DFT results

crystal & space group & theory & result \\
\hline
AgMoO$_2$(AsO$_4$) & #19 & DFT-r2SCAN & effective hole mass along the crystallographic c axis 10 m_e; a-axis hole effective mass 16 m_e; b-axis hole effective mass 23 m_e \\
Li$_2$CeAcSe$_4$ & #10 & r²SCAN+rVV10 & volume 26 Å³/atom \\
V3Co4Zn & P4/mmm & DFT-r2SCAN & volume 12 Å³/atom \\
RhPd$_7$Pt$_4$ & #164 & DFT-r2SCAN & ⟨μ$_{spin}$(Rh)⟩ including induced moments 1.1 Bohr magnetons \\